BaCu2Al in Pmmn was studied in HSE12, where its DOS within ~0.2 eV of EF equals 0.388 states/eV per atom. Within BEEF-vdW, a neutral P monovacancy (site 1 of 3) in Al4B3P3As4 in R3m (simulation box of 56 atoms) is found to have a maximum atom-resolved spin moment of 0.060 μ_B. Within HSE06, the (110) facet of YAg8 in I4/mmm (6.2 Å slab) is found to have a workfunction of 4.17 eV. A neutral Ca vacancy in Ca2MnPd9 in P4/mmm (24-atom cell, from the pure elements) was studied in PET-OMat-S (machine-learned potential), where its formation enthalpy equals 3.63 eV. Sb replacing Se (site 7 of 8) in Ta2WMoSe8 in P1 (site fraction 1/16) was studied in r²SCAN (remark: doubtful: it includes the strain energy of another functional's geometry), where its substitution energy E_sub equals 2.27 eV. A neutral C interstitial defect in Ca2PtPd3Al4 in P-4m2 (simulation box of 30 atoms) was studied in HSE06, where its DOS within ~0.4 eV of EF equals 0.358 states/eV per atom. Within HSE06, the (001) facet of K2NiF4-type Sr2RuO4 (12.7 Å slab) (remark: doubtful: it includes the strain energy of another functional's geometry) is found to have a surface energy γ of 0.73 J/m². Within HSE06, Pd substituting for Sn in IrSn2 in Fm-3m (1 in 16) is found to have a substitution energy E_sub of 0.66 eV. A neutral Al-on-Y antisite in Y2Cu3Zn4Al in P-4m2 (40-atom cell, from the pure elements) was studied in r²SCAN, where its formation enthalpy equals 2.52 eV. Within rev-vdW-DF2, Hf2ZrTiN4 in P3m1 is found to have a DOS within ~0.2 eV of EF of 0.288 states/eV per atom. Within PBEsol, Ti2MnIr2NiAl2 in P-4m2 is found to have a DOS within ~0.4 eV of EF of 0.479 states/eV per atom. Within optB88-vdW, MgHfBi in P4/nmm (remark: doubtful: it includes the strain energy of another functional's geometry) is found to have an E_f of -0.22 eV per atom.